Calculated properties

Within r2SCAN-D4//ωB97X-D3(BJ), the gas-phase dissociative ionization e⁻ + SnH2(PMe3) → SnH(PMe3)⁺ + H + 2 e⁻ (remark: not checked against measurements) is found to have a reaction threshold energy from thermochemistry at 0 K of 8.62 eV.
Within r2SCAN-D4//ωB97X-D3(BJ), electron-impact production of F⁺ from gaseous CuF with neutral Cu and 2 free electrons in the final state (remark: not checked against measurements) is found to have a reaction threshold energy from thermochemistry at 0 K of 21.71 eV.